## adlayer of OH on aluminum-terminated ZrAl3(110) with the D0₂₃ structure, 1.47 nm² cell
optB88-vdW//rev-vdW-DF2 results
remark: not checked against measurements; the surface itself rearranges; at best metastable in rev-vdW-DF2; may be far too high, as forms that rebuild the surface were set aside
ΔEf per adsorbate at 19.0 nm^-2 vs. H2O(g) and H2(g), mean: -1.38 eV

## an adlayer of dmap on Al-terminated Ni2Al3(10-11), 1.93 nm² cell, dmap: 1-dimethylamino-2-propoxide
r²SCAN+rVV10//rev-vdW-DF2 results
remark: not checked against measurements
adsorbate formation energy, averaged over the adlayer at 0.5/nm², with respect to CH4(g), H2O(g), NH3(g) and H2(g): 2.32 eV
adsorbate formation energy, averaged over the adlayer at 1.0/nm², with respect to CH4(g), H2O(g), NH3(g) and H2(g): 2.39 eV
adsorbate formation energy, averaged over the adlayer at 1.6/nm², with respect to CH4(g), H2O(g), NH3(g) and H2(g): 2.44 eV
adsorbate formation energy, averaged over the adlayer at 2.1/nm², with respect to CH4(g), H2O(g), NH3(g) and H2(g): 2.46 eV
adsorbate formation energy, averaged over the adlayer at 2.6/nm², with respect to CH4(g), H2O(g), NH3(g) and H2(g): 2.76 eV
adsorbate formation energy, averaged over the adlayer at 4.1/nm², with respect to CH4(g), H2O(g), NH3(g) and H2(g): 3.30 eV